Computed values

Cs3H2Br (space group P-3m1) | DFT-HSE06 | calculated maximum gap around the Fermi energy: 3.656 eV | calculated E_LUMO − E_HOMO: 3.656 eV
In3Ga4AlN8 (space group R3m), neutral Va_In (site 3 of 3), 48-atom cell | DFT-PBEsol | total magnetic moment per cell: 2.927 μ_B | largest local magnetic moment (spin contribution): 0.538 μ_B
SrCoTeO5 (010) surface (space group C2/c), 9.4 Å film | HISS | E_vac − E_VBM: 6.45 eV
Sn2S3, sheet | DFT-r2SCAN | electron affinity χ: 4.59 eV
K2Sn4SeS7 (space group P1) | DFT-r2SCAN | average electron effective mass: 0.78 m₀
RbAuSeS2 (110) surface (space group C2/c), 10.9 Å film | sX-LDA | E_vac − E_VBM: 5.74 eV
Sc5Co2 (001) surface (space group C2/c), 9.5 Å film | DFT-HSE06 | WF: 3.26 eV
NaLi2Au3C6 (space group R32) | DFT-r2SCAN | heat of formation: 0.18 eV atom⁻¹